DFT results

crystal, case, theory, remark, result
a free-standing (110) film of 2 cation layers cut from tetragonal (P42/nmc) ZrO2, "indexed on a 3.6 × 3.6 × 5.2 Å cell, with 2 H2O taken up on each face per 26 Å² cell", r²SCAN+rVV10, this method missed its lab check, "γ_surf (mean of both faces, relative to the crystal and free H2O at 0 K) -0.22 J/m^2"
a free-standing (111) film of 5 cation layers cut from monoclinic (P21/c) Hf0.5Zr0.5O2, "Hf and Zr in alternate planes, with 2 × (O replaced by NH) on each face per 49 Å² cell", r²SCAN on r²SCAN+rVV10 geometries, not checked against measurements, "γ_surf (mean of both faces, relative to the crystal and free NH3 and H2O at 0 K) 2.06 J/m^2; relative energy (references: monoclinic P21/c bulk, free NH3 and free H2O, 0 K) 630.7 meV per cation; E(products) − E(reactants) per O replaced by NH when the bare slab reacts with NH3 and liberates H2O 0.997 eV"
"freestanding (010)-oriented HfO2 thin film 12 cation layers thick, cut from the ferroelectric orthorhombic Pca2_1 phase", "polar c axis, bare surfaces", r²SCAN+rVV10, not checked against measurements, γ_surf (mean of both faces) 2.33 J/m^2; energy measured from that of the bulk P21/c monoclinic structure 363.8 meV per cation; bulk energy of the parent phase with respect to monoclinic P21/c bulk 44.8 meV per cation; magnitude of the vacuum-level offset between the two faces 0.00 eV